crystal  case  theory  remark  log10(equilibrium coverage) of the molecularly adsorbed species at 250 °C, as a fraction of sites and with reactions neglected
amorphous Si3N4 with 4.3 NH2 and 4.3 NH per nm²  tris(acetylacetonato)ruthenium adsorbed on a full inhibitor layer of acetic acid (bound by AcOH + NH2* → C2H3O2* + NH3; 4.3 per nm²), 1.16 nm² cell, gas at 10 Pa  transition-state theory on rev-vdW-DF2//r²SCAN+rVV10  not checked against measurements; crowded by its periodic images; one patch of a glass that a learned potential made; the slab has a lower form; with estimated vibrations  -7.9
bare Ru(0001) surface  pentakis(dimethylamido)tantalum adsorbed on a full inhibitor layer of aniline (bound by aniline → C6H6N* + ½ H2; 1.9 per nm²), less one molecule per cell,, supercell area 1.57 nm², p_gas = 10 Pa  transition-state theory on r²SCAN+rVV10  not checked against measurements; with estimated vibrations  -3.3
OH-terminated amorphous SiO2 (4.1 OH nm⁻²)  Mo(CO)6 adsorbed on a full inhibitor layer of trimethoxy(phenyl)silane (bound by SiPh(OMe)3 + H* → SiC8H11O2* + CH4O; 2.1 per nm²), supercell area 1.45 nm², p_gas = 10 Pa  transition-state theory on r²SCAN+rVV10  not checked against measurements; one patch of a glass that a learned potential made; the slab has a lower form; with estimated vibrations  -7.3